First-principles data

formula & space group & case & functional & result \\
\hline
IrNiCu4Ga4 & P4mm & - & PBEsol & N(E) within ~0.2 eV of E_F 0.425 states/eV per atom \\
TiNbGe2Si2 & C2 & - & r2SCAN & N(E) within ~0.2 eV of E_F 0.261 states/eV per atom \\
Fe2Co2Ni & I4mm & - & revTPSS & N(E) within ~0.2 eV of E_F 1.047 states/eV per atom; spin polarization P close to the Fermi level -71.98 %; maximum site-projected spin moment 2.598 μ_B \\
Sn2S2SeTe & P3m1 & biaxial ε_∥ = -0.75%, (0001) plane & PBE+D3(BJ) & N(E) within ~0.2 eV of E_F 0.243 states/eV per atom; ΔE vs. the undeformed cell 1.049 meV/atom; average in-plane stress (σ_xx + σ_yy)/2 (tensile > 0) -0.830 GPa \\